DFT results

Formula & Space group & Functional & Result \\
\hline
HfMo2Mn & F-43m & PET-OMat-S (machine-learned potential) & lowest zone-center optical phonon frequency (negative if imaginary) 182.5 cm-1 \\
nickel trialuminide & Pmmm & r2SCAN & lowest zone-center optical phonon frequency (negative if imaginary) 153.2 cm-1 \\
RbKTiCl$_6$ & I-4 & PBEsol & lowest zone-center optical phonon frequency (negative if imaginary) 13.29 cm-1; average electronic part of the relative permittivity 3.470; directionally averaged long-wavelength refractive index 1.863; optical anisotropy Δn (n$_e$ − n$_o$) 0.000 \\
Cd$_4$OTe$_3$ & P3m1 & PBEsol & lowest zone-center optical phonon frequency (negative if imaginary) -80.82 cm-1 \\
Sc$_6$PtSe$_2$ & P-62m & PBEsol & lowest zone-center optical phonon frequency (negative if imaginary) 60.82 cm-1 \\
LiErNiSn & F-43m & PET-OMat-S (machine-learned potential) & lowest zone-center optical phonon frequency (negative if imaginary) 143.2 cm-1 \\
TaFeSb & P63mc & SevenNet-0 (machine-learned potential) & lowest zone-center optical phonon frequency (negative if imaginary) 61.28 cm-1 \\
Hf$_2$ZnAl & Pmmm & PBEsol & lowest zone-center optical phonon frequency (negative if imaginary) 87.61 cm-1 \\
Ta$_4$CoFe$_3$ & I4/mmm & MACE-MPA-0 (machine-learned potential) & lowest zone-center optical phonon frequency (negative if imaginary) 54.96 cm-1 \\
YAlB2O6 & R-3 & PBEsol & lowest zone-center optical phonon frequency (negative if imaginary) 146.3 cm-1 \\
Sc$_3$CoAg$_2$ & P4/mmm & PET-OMat-S (machine-learned potential) & lowest zone-center optical phonon frequency (negative if imaginary) 71.49 cm-1 \\
Nb$_2$WMo & P4/mmm & PBEsol & lowest zone-center optical phonon frequency (negative if imaginary) 130.8 cm-1 \\